First-principles data

Crystal & Space group & System & Functional & Remark & Result & experimental value \\
\hline
UMn2Ge2 & I4/mmm & +1.2% biaxial strain in the (001) plane & r2SCAN & - & calculated electronic band gap 0.0 eV & unstrained UMn2Ge2 (ThCr2Si2 type, I4/mmm): band gap = 0 eV (a metal, no gap) \\
Rb2MoF6 & P-3m1 & - & PBEsol & - & magnetic moment 0.2 μB/atom & - \\
K2HfPoO6 & Fm-3m & - & PBEsol & - & isotropic Poisson ratio (VRH) 0.223; longitudinal acoustic velocity (polycrystalline average) 6.420 km s⁻¹; polycrystalline transverse sound velocity 3.832 km s⁻¹; Θ_D (elastic) 527.2 K & - \\
Ag2AlNaCl6 & R3 & under 6 GPa & RS-DDH & - & calculated minimum vertical band gap 5.647 eV & - \\
Ag3TlGa2Te6 & I-4 & - & r2SCAN & - & electron effective mass m* 0.04 mₑ & - \\
Co2Sn3 & P-4c2 & - & r2SCAN & doubtful & near-E_F spin polarization -28.16 %; maximum atom-resolved spin moment 1.054 μB & - \\
ZrS & P4/nmm & under biaxial strain of +3% in the (110) plane & PBEsol & - & density of states within about 0.2 eV of the Fermi energy 0.703 states/eV per atom; ⟨v_F⟩ 4.659 10⁵ m/s; strain energy E_s 28.57 meV/atom; average in-plane normal stress (+ tensile, − compressive) 7.979 GPa & - \\
ordered Cd0.2Zn0.8O & I4/mmm & under biaxial strain of -1% in the (001) plane & HSE06 & - & calculated electronic band gap 1.3 eV & - \\
BiLiO3 & R3c & keeping the LiNbO3 lattice & HSE06@PBE & - & calculated electronic band gap 2.2 eV & unstrained BiLiO3 (Pccn): optical gap = 1.7 eV (diffuse reflectance) \\
Hf2NbCr3N6 & P3m1 & under 10 GPa & r2SCAN & - & density of states within about 0.4 eV of the Fermi energy 0.229 states/eV per atom; near-E_F spin polarization -23.82 %; maximum atom-resolved spin moment 2.452 μB & - \\
C4F6 & R-3m & +1% biaxial strain in the (0001) plane & r2SCAN+D3(BJ) & - & lowest Γ-point phonon frequency excluding acoustic modes (imaginary reported as negative) -44.43 cm⁻¹ & - \\
CdSe2 & Fm-3m & - & vdW-DF3-opt1 & - & calculated electronic band gap 0.0 eV & - \\
HfKCl3 & P63/mmc & - & r2SCAN+SOC & doubtful & density of states within about 0.2 eV of the Fermi energy 0.350 states/eV per atom & - \\
TiNi3 & I4/mmm & - & MEAM (force field) & - & incompressibility 155 GPa & - \\
C14H4S12 & P-1 & under 2 GPa & r2SCAN+D3(BJ) & - & lowest Γ-point phonon frequency excluding acoustic modes (imaginary reported as negative) 58.08 cm⁻¹ & - \\
MoTi2SiGe5 & C2 & - & r2SCAN & - & density of states within about 0.2 eV of the Fermi energy 0.298 states/eV per atom & - \\